Within BEEF-vdW, Pd3RhHf4 (Pm, #6) is found to have a density of states within about 0.4 eV of the Fermi level of 0.805 states/eV per atom.
Tl_Ga (site 1 of 3) in Ga4AgBa2Ge3 (C222, #21) (1 out of 12) was studied in HISS, where its density of states within about 0.4 eV of the Fermi level equals 0.271 states/eV per atom.
Neutral Pd_i in In5PdY3 (P31m, #157) (supercell of 27 atoms) was studied in r²SCAN, where its density of states within about 0.4 eV of the Fermi level equals 0.318 states/eV per atom.
Within rVV10, VMoS2Se2 (Pm, #6) is found to have a density of states within about 0.4 eV of the Fermi level of 0.236 states/eV per atom, a spin polarisation near the Fermi level of -25.54 % and a largest spin moment on one atom of 0.851 μB.
Within TPSS, Nb2Si (I4/mcm, #140) is found to have a density of states within about 0.4 eV of the Fermi level of 0.701 states/eV per atom.
Sc5SiTe5 (P-1, #2) was studied in HSE03, where its density of states within about 0.4 eV of the Fermi level equals 0.264 states/eV per atom.
Within HSE06, H substituting for O in Sc3SnO (Pm-3m) (1 in 8) is found to have a density of states within about 0.4 eV of the Fermi level of 0.668 states/eV per atom.
Within vdW-DF-cx, Pt substituting for Pd in Sr2PdSn3 (Fmmm) (1 in 4) is found to have a density of states within about 0.4 eV of the Fermi level of 0.446 states/eV per atom.